Calculated properties

Task: estimate the PBEsol result for ordered Na1.5Li0.5Te (space group P-4m2).
Answer: hole mass (harmonic mean over directions) 0.599 m_e, shear modulus (Hill average) 10.80 GPa, Young's modulus (Hill average) 27.78 GPa, elastic constant C11 36.56 GPa and elastic constant C12 14.20 GPa

Q: What does TASK give for CdPb4STe4 (space group R3m)?
A: The hole mass (harmonic mean over directions) is 0.247 m_e.

Q: What does PBEsol give for Al2CuLiS4 (space group I-4)?
A: The hole mass (harmonic mean over directions) is 1.084 m_e, the shear modulus (Hill average) is 28.21 GPa, the Young's modulus (Hill average) is 74.28 GPa, the elastic constant C11 is 89.85 GPa and the elastic constant C12 is 52.40 GPa.

Task: estimate the optB86b-vdW+U result for HfCaSiO5 (space group C2/c) (remark: doubtful).
Answer: hole mass (harmonic mean over directions) 1.383 m_e

Task: estimate the r2SCAN result for CdLiCsO2 (space group C2/m) (remark: doubtful).
Answer: hole mass (harmonic mean over directions) 2.302 m_e

Q: What does PBEsol give for InGa2Al2N5 (space group R3m)?
A: The hole mass (harmonic mean over directions) is 0.606 m_e, the shear modulus (Hill average) is 91.86 GPa, the Young's modulus (Hill average) is 235.2 GPa, the elastic constant C11 is 324.1 GPa and the elastic constant C12 is 109.6 GPa.

Q: What does r²SCAN+D3(BJ) give for BeCdSSe (space group P3m1)?
A: The hole mass (harmonic mean over directions) is 0.543 m_e.

Task: estimate the PBEsol result for GeHfN2O (space group Cm).
Answer: hole mass (harmonic mean over directions) 1.646 m_e, shear modulus (Hill average) 20.14 GPa, Young's modulus (Hill average) 57.17 GPa, Poisson's ratio (Hill average) 0.419 and longitudinal speed of sound in a polycrystal 5.087 km/s